Computed values

| Formula | Symmetry | Theory | Ir–neighbour distance averaged over the 4 closest atoms [Å] |
|---|---|---|---|
| Ta2CoIrGe2 | Pmc21 | r2SCAN meta-GGA | 2.466 |
| Sc2IrRu3As4 | C222 | r2SCAN meta-GGA | 2.442 |